Task: estimate the r2SCAN result for Cr₂Ni₉V (P4/mmm).
Answer: density of electronic states at εF 0.62 per eV per atom

Task: estimate the r2SCAN result for Co₄MnTi₅ (P4/mmm).
Answer: density of electronic states at εF 0.49 per eV per atom

Q: What does r2SCAN give for Lu₁₅O₂₄Zr (C2)?
A: The density of electronic states at εF is 0.18 per eV per atom.

Task: estimate the r2SCAN result for Ca₄F₁₂K₃ (Im3̄).
Answer: density of electronic states at εF 0.87 per eV per atom

Q: What does r2SCAN give for TaNb4S8 (P63/mmc)?
A: The density of electronic states at εF is 0.26 per eV per atom.

Q: What does r2SCAN give for Co₈Ge₃Mn₄Si (R3̄m)?
A: The density of electronic states at εF is 0.30 per eV per atom.

Q: What does r2SCAN give for SiZnZr₂ (P2₁/m)?
A: The density of electronic states at εF is 0.60 per eV per atom.

Q: What does r2SCAN give for SSc₆Se₂ (P2₁/c)?
A: The density of electronic states at εF is 0.69 per eV per atom.

Q: What does r2SCAN give for Cu3Au-type Pt₃Ti?
A: The density of electronic states at εF is 0.25 per eV per atom.

Task: estimate the r2SCAN+rVV10 result for RbSe₆Th₂ (Immm).
Answer: density of electronic states at εF 0.080 per eV per atom

Q: What does r2SCAN give for Ag₂BaGeSn (I4mm)?
A: The density of electronic states at εF is 0.35 per eV per atom.

Q: What does r2SCAN give for CoPt₂Sn₄ (R3̄m)?
A: The density of electronic states at εF is 0.33 per eV per atom.